Calculated properties

We ran PBE on HfZnO₃ (R3c) ((112̄0) biaxial strain, ε = +2%) (remark: doubtful) and found that its energy relative to the unstrained cell is 7.425 meV/atom.
We ran PBEsol on ZnBa₂Sb₂ (Ibam) ((001) biaxial strain, ε = +1%) and found that its energy relative to the unstrained cell is 1.676 meV/atom and its mean in-plane stress, positive in tension is 0.786 GPa.
When TaGaSr₂O₆ (I4/m) (uniaxially strained by -2% along [001]) is calculated with PBE, the energy relative to the unstrained cell is 3.147 meV/atom and the uniaxial stress, positive in tension is -4.163 GPa.
When ZnS (P3m1) (shear strain of +4.5% between the [11̄00] and [112̄0] directions) is calculated with PET-MAD-S 1.6+D3(BJ) (machine-learned potential), the energy relative to the unstrained cell is 4.064 meV/atom and the shear stress is 1.552 GPa.
When Fe2CuNi5 (Pmmm) (+0.5% biaxial strain in the (001) plane) is calculated with EAM (force field), the energy relative to the unstrained cell is 0.248 meV/atom and the mean in-plane stress, positive in tension is 0.691 GPa.
When SnSi4Ge5 (Cm) (-3% uniaxial strain along [001]) is calculated with SevenNet-0 (machine-learned potential), the energy relative to the unstrained cell is 4.863 meV/atom and the uniaxial stress, positive in tension is -2.259 GPa.
When Zn₅CdS₃Se₃ (P3m1) (shear strain of +2.25% between the [11̄00] and [112̄0] directions) is calculated with Stillinger-Weber (force field), the energy relative to the unstrained cell is 1.197 meV/atom and the shear stress is 0.748 GPa.
When hexagonal close-packed Li (uniaxially strained by +1% along [112̄0]) is calculated with PET-MAD-S 1.6 (machine-learned potential), the energy relative to the unstrained cell is 0.136 meV/atom and the uniaxial stress, positive in tension is 0.177 GPa.
We ran MEAM (force field) on Fe₅Mn₃ (Cmm2) (shear strain of +6.75% between the [100] and [001] directions) and found that its energy relative to the unstrained cell is 15.01 meV/atom and its shear stress is 5.956 GPa.
We ran PBEsol on WTiO₅ (Pmn2₁) ((001) biaxial strain, ε = +1%) and found that its energy relative to the unstrained cell is 2.050 meV/atom and its mean in-plane stress, positive in tension is 2.730 GPa.
We ran PET-OMat-S (machine-learned potential) on FeB-type TiSi (uniaxially strained by +3% along [001]) and found that its energy relative to the unstrained cell is 10.33 meV/atom and its uniaxial stress, positive in tension is 7.184 GPa.
When Ga₄TeSeS₂ (P3m1) ((0001) biaxial strain, ε = +0.5%) is calculated with rVV10, the energy relative to the unstrained cell is 0.390 meV/atom and the mean in-plane stress, positive in tension is 0.487 GPa.
When NbAs (I41md) (+2% biaxial strain in the (110) plane, other dimensions held) is calculated with PET-OMat-S (machine-learned potential), the energy relative to the unstrained cell is 16.29 meV/atom and the mean in-plane stress, positive in tension is 6.976 GPa.
When NiPt₂Pd (Pmmm) (uniaxially strained by -1.2% along [010]) is calculated with EAM (force field), the energy relative to the unstrained cell is 0.606 meV/atom and the uniaxial stress, positive in tension is -1.132 GPa.
When Pd₂SeTe (P6̄m2) ((0001) biaxial strain, ε = +1%) is calculated with PET-MAD-S 1.6 (machine-learned potential), the energy relative to the unstrained cell is 1.631 meV/atom and the mean in-plane stress, positive in tension is 1.259 GPa.
We ran PET-MAD-S 1.6 (machine-learned potential) on TaCr₃CN₃ (P3m1) (uniaxially strained by -0.8% along [0001]) and found that its energy relative to the unstrained cell is 1.053 meV/atom and its uniaxial stress, positive in tension is -4.838 GPa.
When Ge₇Si (Cmm2) ((001) biaxial strain, ε = +1%) is calculated with PBEsol, the energy relative to the unstrained cell is 2.112 meV/atom and the mean in-plane stress, positive in tension is 1.566 GPa.
When LuLaSi₂O₇ (C2) (shear strain of +6.75% between the [100] and [010] directions) is calculated with r2SCAN, the energy relative to the unstrained cell is 9.023 meV/atom and the shear stress is 3.206 GPa.
We ran PET-OMAD-S+D3(BJ) (machine-learned potential) on Mo₂W₂S₇Se (Pm) (ε_biax = -2.4% in the (001) plane, all other strains zero) and found that its energy relative to the unstrained cell is 19.71 meV/atom and its mean in-plane stress, positive in tension is -8.302 GPa.
When wurtzite SiGe (P6₃mc) (uniaxially strained by -4.5% along [112̄0]) is calculated with PBE, the energy relative to the unstrained cell is 22.21 meV/atom and the uniaxial stress, positive in tension is -7.213 GPa.
When Zr₂CaBaO₆ (Imm2) (shear strain of +3% between the [001] and [010] directions) is calculated with rigid-ion Morse (force field), the energy relative to the unstrained cell is 2.927 meV/atom and the shear stress is 2.228 GPa.
We ran PET-OMat-S (machine-learned potential) on Ba₈Sb₄OH₂ (I4/mmm) (ε_biax = +2.4% in the (001) plane, all other strains zero) and found that its energy relative to the unstrained cell is 9.329 meV/atom and its mean in-plane stress, positive in tension is 1.637 GPa.
We ran PET-OMat-S (machine-learned potential) on TaVCN (P3m1) (+1.5% biaxial strain in the (10-10) plane) and found that its energy relative to the unstrained cell is 9.718 meV/atom and its mean in-plane stress, positive in tension is 9.970 GPa.
We ran PBE on NbHf₃O₈ (P4̄m2) ((001) biaxial strain, ε = +1%) (remark: doubtful) and found that its energy relative to the unstrained cell is 3.900 meV/atom.
When In₆P₅As (C222) (ε_biax = -2.4% in the (001) plane, all other strains zero) is calculated with LDA, the energy relative to the unstrained cell is 14.90 meV/atom and the mean in-plane stress, positive in tension is -4.114 GPa.
When GeSi₅ (P3m1) ((0001) biaxial strain, ε = +1.5%) is calculated with MS2, the energy relative to the unstrained cell is 6.531 meV/atom and the mean in-plane stress, positive in tension is 3.316 GPa.
When CdCa₃O₄ (Cmmm) (under uniaxial strain of -1.5% in the [100] direction, other dimensions fixed) is calculated with r2SCAN, the energy relative to the unstrained cell is 2.415 meV/atom and the uniaxial stress, positive in tension is -3.401 GPa.
We ran PBE on WGeSi (Amm2) (under uniaxial strain of +2% in the [010] direction, other dimensions fixed) and found that its energy relative to the unstrained cell is 6.968 meV/atom and its uniaxial stress, positive in tension is 7.648 GPa.
We ran LDA on MgZn3Se4 (P3m1) (+3% biaxial strain in the (0001) plane) and found that its energy relative to the unstrained cell is 14.59 meV/atom and its mean in-plane stress, positive in tension is 3.413 GPa.
When hcp Cd (P6₃/mmc) (ε_biax = -4.5% in the (0001) plane, all other strains zero) is calculated with PET-OMAD-S (machine-learned potential), the energy relative to the unstrained cell is 52.95 meV/atom and the mean in-plane stress, positive in tension is -10.64 GPa.
When Ti₂ZrBa₃O₉ (P4mm) (under uniaxial strain of +3% in the [100] direction, other dimensions fixed) is calculated with PBEsol, the energy relative to the unstrained cell is 9.848 meV/atom and the uniaxial stress, positive in tension is 7.866 GPa.
We ran CHGNet 0.3.0 (machine-learned potential) on Al₅In₃Sb₈ (Cm) (ε_biax = +3% in the (010) plane, all other strains zero) and found that its energy relative to the unstrained cell is 12.85 meV/atom and its mean in-plane stress, positive in tension is 2.045 GPa.